Computed values

As measured, Sn3N4 (γ, spinel, Fd-3m) has a band gap of 1.55 eV.
Task: estimate the DFT-LDA result for β-tin nitride.
Answer: theoretical band gap 0.63 eV